First-principles data

compound, case, functional, remark, "dTS(Si-Cl), breaking bond [angstrom]", "rigid-slab imaginary frequency at the first-order saddle point, given as a positive number [cm⁻¹]", net Bader charge on the adsorbate in the activated complex [e], E_ZPE(TS) − E_ZPE(IS) [eV]
Cl elimination from adsorbed cyclo[CH(SiCl3)CHCHCHCH] to cyclo[CH(SiCl2)CHCHCHCH]* and Cl* on the ZrSi2(021) surface terminated by Si (axes c < a < b), -, rev-vdW-DF2, DFT didn't follow the whole path, 2.28, 81, -1.53, -0.03
the reaction Si2Cl6* → SiCl2SiCl3* + Cl* on Si-terminated TaSi2(10-12) precovered with 6.5 CH3 per nm², 1.53 nm² cell, rev-vdW-DF2, "the surface itself rearranges; the barrier may be too low, as DFT didn't follow the whole path", 2.46, 78, -0.63, -0.05
the reaction Si2Cl6* → SiCl2SiCl3* + Cl* on Ni/Si-terminated NiSi(111) precovered with 2.6 PF3 per nm², 1.16 nm² cell, rev-vdW-DF2, the saddle is mainly another motion than the bond's breaking, 2.11, 89, -0.15, -0.01
the reaction SiH3Cl* → SiH3* + Cl* on Si-terminated Mo3Si(110) precovered with 3.7 PF3 per nm², 1.35 nm² cell, rev-vdW-DF2, "the layer rearranges into a higher form than its reference, and a lower one may exist", 2.59, 111, -0.64, -0.04